crystal  space group  theory  result
RuMnYSi<sub>2</sub>  I-4m2, no. 119  r²SCAN  occupation n_4d per Y atom 2.2; yttrium 4d band centre (filled states only, Fermi level at zero) -2.71 eV; occupation n_3d per Mn atom 5.7; manganese 3d band centre (filled states only, Fermi level at zero) -2.76 eV; occupation n_4d per Ru atom 7.5; ruthenium 4d band centre (filled states only, Fermi level at zero) -2.67 eV
Lu4O4Se3  Amm2  r²SCAN  occupation n_4p per Se atom 4.4; occupied Se 4p band center relative to the valence band maximum -2.92 eV
BiZnO2F  P21/m  r2SCAN+rVV10  occupation n_2p per O atom 5.1; occupied O 2p band center relative to the valence band maximum -2.70 eV; occupation n_2p per F atom 5.7; occupied F 2p band center relative to the valence band maximum -3.53 eV
Sc4GaAsTe2  P2/m  r²SCAN  occupation n_3d per Sc atom 1.8; scandium 3d band centre (filled states only, Fermi level at zero) -2.25 eV; occupation n_4s per Ga atom 1.3; gallium 4s band centre (filled states only, Fermi level at zero) -6.07 eV; occupation n_4p per Ga atom 2.7; gallium 4p band centre (filled states only, Fermi level at zero) -1.27 eV